| crystal | symmetry | system | theory | remark | result |
|---|---|---|---|---|---|
| cubic Y2O3 | - | H-Hf pair (H(i)–Hf(Y)) | PBE0 | - | complex binding energy ((Hf(Y)–H(i))⁺² from Hf(Y)⁺¹ + H(i)⁺¹, positive means attraction) -0.32 eV; complex binding energy ((Hf(Y)–H(i))⁰ from Hf(Y)⁺¹ + H(i)⁻¹, positive means attraction) 0.33 eV; complex binding energy ((Hf(Y)–H(i))⁻¹ from Hf(Y)⁰ + H(i)⁻¹, positive means attraction) 0.16 eV |
| HfO2 | Pca21 | interstitial O next to interstitial O | HSE06 | O_i–O_i(-4) may not be converged | complex binding energy (Fermi level in the middle of the gap, positive means attraction) 0.47 eV |
| beta-Ga2O3 | C2/m | Si-N pair (Si(Ga)–N(O)) | HSE06 | the host may rearrange around N_O–Si_Ga(+6); N_O–Si_Ga(+6) may not be converged | complex binding energy ((N(O)–Si(Ga))⁺⁶ from N(O)⁺⁴ + Si(Ga)⁺¹ + h⁺, positive means attraction) -1.36 eV |
| HfZrO4 | Pc | Sr-La pair (Sr(Hf)–La(Hf)), ordered alloy | HSE06 | - | complex binding energy (Fermi level in the middle of the gap, positive means attraction) -0.43 eV; complex binding energy (Fermi level at the conduction band minimum, positive means attraction) -0.43 eV; complex binding energy (neutral pair from neutral constituents, positive means attraction) 0.21 eV |
| 4H-SiC | - | F-vacancy pair (F(i)–V(Si)) | r2SCAN | v_Si–F_i can rearrange into a lower defect; v_Si can rearrange into a lower defect | complex binding energy ((V(Si)–F(i))⁰ from V(Si)⁻¹ + F(i)⁺¹, positive means attraction) 4.61 eV; complex binding energy ((V(Si)–F(i))⁻¹ from V(Si)⁰ + F(i)⁻¹, positive means attraction) 3.25 eV; complex binding energy ((V(Si)–F(i))⁻² from V(Si)⁻¹ + F(i)⁻¹, positive means attraction) 2.00 eV; complex binding energy ((V(Si)–F(i))⁻³ from V(Si)⁻² + F(i)⁻¹, positive means attraction) 1.46 eV |
| alpha-quartz SiO2 | P3221 | H-B pair (H(i)–B(Si)) | r2SCAN | - | complex binding energy ((B(Si)–H(i))⁺¹ from B(Si)⁰ + H(i)⁺¹, positive means attraction) 0.79 eV; complex binding energy ((B(Si)–H(i))⁰ from B(Si)⁻¹ + H(i)⁺¹, positive means attraction) 2.31 eV |
| θ-Al2O3 | - | vacancy-N pair (V(O)–N(O)) | HSE06 | a lower state of N_O–v_O(+2) may be missing | complex binding energy ((N(O)–V(O))⁺² from N(O)⁰ + V(O)⁺², positive means attraction) 0.13 eV |
| cassiterite (SnO2) | - | Nb-N pair (Nb(Sn)–N(O)) | PBE0 | N_O–Nb_Sn(+6) may not be converged; the host may rearrange around N_O–Nb_Sn(+6); N_O(+5) can rearrange into a lower defect; N_O(+5) may not be converged; the host may rearrange around N_O(+5) | complex binding energy ((N(O)–Nb(Sn))⁺⁶ from N(O)⁺⁵ + Nb(Sn)⁺¹, positive means attraction) -0.27 eV |
| β-Si3N4 | P63/m | H-O pair (H(i)–O(N)) | HSE06 | the host may rearrange around O_N–H_i(-4); some electrons of O_N–H_i(-4) may be the host's own; O_N–H_i(-4) may not be converged; the host may rearrange around O_N(-3); some electrons of O_N(-3) may be the host's own | complex binding energy (Fermi level at the conduction band minimum, positive means attraction) -0.63 eV |
| monoclinic ZrO2 | - | N-C pair (N(O)–C(O)) | r2SCAN | C_O–N_O(+7) may not be converged; C_O(+6) may not be converged; a level of C_O–N_O may be missing | complex binding energy ((C(O)–N(O))⁺⁷ from C(O)⁺⁶ + N(O)⁺¹, positive means attraction) 0.39 eV |
| diamond cubic Si | - | Ni-Bi pair (Ni(i)–Bi(Si)) | r2SCAN | - | complex binding energy ((Bi(Si)–Ni(i))⁺¹ from Bi(Si)⁺¹ + Ni(i)⁰, positive means attraction) -0.23 eV |
| rutile TiO2 | P42/mnm | vacancy of O next to interstitial H | HSE06 | sensitive to the host's soft mode; the atom fills the vacancy | complex binding energy (Fermi level at the host's own trapped electron's level, positive means attraction) 0.80 eV; complex binding energy (neutral pair from neutral constituents, positive means attraction) 0.80 eV |
| hexagonal La2O3 | - | H-Ge pair (H(i)–Ge(La)) | PBE0 | the host may rearrange around Ge_La–H_i(0) | complex binding energy ((Ge(La)–H(i))⁰ from Ge(La)⁺¹ + H(i)⁻¹, positive means attraction) 0.96 eV |
| α-quartz GeO2 | - | Y-N pair (Y(Ge)–N(O)) | HSE06 | N_O–Y_Ge can rearrange into a lower defect; the host may rearrange around N_O–Y_Ge(+2); the host may rearrange around N_O(+2); Y_Ge can rearrange into a lower defect | complex binding energy ((N(O)–Y(Ge))⁺² from N(O)⁺² + Y(Ge)⁰, positive means attraction) 3.47 eV |
| wurtzite GaN | P63mc | P-C pair (P(N)–C(Ga)) | HSE06 | C_Ga–P_N(+1) can rearrange into a lower defect; C_Ga–P_N can rearrange into a lower defect | complex binding energy (Fermi level in the middle of the gap, positive means attraction) 1.63 eV; complex binding energy (Fermi level at the conduction band minimum, positive means attraction) 1.63 eV; complex binding energy (neutral pair from neutral constituents, positive means attraction) 1.63 eV |
| sphalerite ZnSe | - | Li-In pair (Li(Zn)–In(Zn)) | r2SCAN | - | complex binding energy ((In(Zn)–Li(Zn))⁰ from In(Zn)⁺¹ + Li(Zn)⁻¹, positive means attraction) 0.39 eV |